Within DFT (r2SCAN), a Zr dopant on a Hf site (14-fold site) in Hf4O (#221) (1 in 32) is found to have a DOS within ~0.4 eV of E_F of 0.669 states/eV per atom.
Within rev-vdW-DF2, a Sn dopant on a Sc site in pyrochlore scandium disilicate (1 in 8) (remark: doubtful: it includes the strain energy of another functional's geometry) is found to have an energy of substitution of 7.7 eV.
Within DFT (r2SCAN), a Bi dopant on a Zr site in BZO (#74) (1 in 8) (remark: doubtful: the moment doesn't fit the electron count, so bands are partly filled on this k-mesh) is found to have a total spin moment m_s of the cell of 0.778 Bohr magnetons and a largest local magnetic moment (spin contribution) of 0.139 Bohr magnetons.
Within BEEF-vdW, Ga5IrZr3(10-10) (#189) (17.2 Å film) (remark: doubtful: it includes the strain energy of another functional's geometry) is found to have a surface formation energy of 1.4 J m-2.
Within DFT-PBEsol, the (11-20) surface of Fe3Co5 (P3m1) (4.9 Å film) is found to have a calculated band gap of 0.0 eV.
Within optB88-vdW, LaLi2NaP2(11-20) (#164) (6.4 Å film) is found to have an E_vac − E_CBM of 2.9 eV.
Within r²SCAN+rVV10, ZrSr2O4 (#55) is found to have a cell volume per atom of 15 Å3/atom.
Ti substituting for Cd in wurtzite CdSe (P63mc) (5.56% Ti) was studied in DFT (LDA) (remark: doubtful: the moment doesn't fit the electron count, so bands are partly filled on this k-mesh), where its total spin moment m_s of the cell equals 1.75 Bohr magnetons and its largest local magnetic moment (spin contribution) equals 1.661 Bohr magnetons.
Within MACE-MPA-0 (machine-learned potential), Cd2Re3Mn3Ge4 (#65) is found to have a G_H of 56.45 GPa, a VRH-averaged elastic modulus E of 145.5 GPa, a highest phonon frequency at q = 0 for the cell used in the calculation of 225.1 cm⁻¹, a Poisson's ratio ν_H in the Hill approximation of 0.289, a polycrystalline longitudinal sound velocity of 4.431 km/s and a transverse sound velocity v_t of the polycrystalline aggregate of 2.414 km/s.
Within hybrid DFT (HSE06), Ag6Na4RbCsP4 (#10) is found to have a cell volume per atom of 25 Å3/atom.
Ni2PtCoSi5(11-20) (#156) (5.6 Å film) was studied in DFT-PBEsol, where its DOS within ~0.2 eV of E_F equals 0.425 states/eV per atom.
A Si dopant on a Ga site (site 2 of 3) in AlGa3In4Sb8 (#8) (1 in 6) was studied in r²SCAN+rVV10 (remark: doubtful), where its energy of substitution equals 1.4 eV.
Ga2In2STe5 (#8) was studied in DFT (r2SCAN), where its cell volume per atom equals 33 Å3/atom.
K2LiBP2 (C2/m) was studied in DFT (LDA), where its cell volume per atom equals 23 Å3/atom.
Within DFT (LDA), MoTi3Si4 (#36) is found to have a DOS within ~0.4 eV of E_F of 0.603 states/eV per atom.
LuYLi2F8 (#82) was studied in WC, where its G_H equals 27.04 GPa, its VRH-averaged elastic modulus E equals 73.46 GPa, its highest phonon frequency at q = 0 for the cell used in the calculation equals 490.0 cm⁻¹, its Poisson's ratio ν_H in the Hill approximation equals 0.358, its polycrystalline longitudinal sound velocity equals 4.927 km/s and its transverse sound velocity v_t of the polycrystalline aggregate equals 2.314 km/s.
Within PET-OMat-S+D3(BJ) (machine-learned potential), a sheet of Sn4TiS9Se (#8) (1 layer) is found to have an E_f of -0.6 eV per atom.
Within r²SCAN+D3(BJ), TeS (#5) is found to have a bulk elastic modulus of 20 GPa.
Within DFT (r2SCAN), BiSc2Se (#12) is found to have a cell volume per atom of 24 Å3/atom.
Within PET-OMat-S (machine-learned potential), a substitutional Ni dopant in rhombohedral antimony (#166) (1 in 32) is found to have an energy of substitution of 1.0 eV.
Within DFT (LDA), a Ge dopant on a Sn site in SnTi3 (#221) (1 in 8) (remark: doubtful: it includes the strain energy of another functional's geometry) is found to have an energy of substitution of -0.6 eV.
P substituting for Te in Ti3S5Te (P3m1) (1 in 4) was studied in r²SCAN+D3(BJ), where its DOS within ~0.4 eV of E_F equals 0.267 states/eV per atom.
Li2Rb2SiO4 (#2) was studied in SevenNet-0+D3(BJ) (machine-learned potential), where its E_f equals -2.3 eV per atom.
A neutral vacant Ba site in ThBaCs2S4 (#10) (32-atom cell) was studied in hybrid DFT (HSE06), where its calculated largest eigenvalue gap in the neighborhood of the Fermi level equals 2.667 eV, its calculated gap between the highest occupied and lowest unoccupied levels equals 0.045 eV, its total spin moment m_s of the cell equals 2 Bohr magnetons and its largest local magnetic moment (spin contribution) equals 0.319 Bohr magnetons.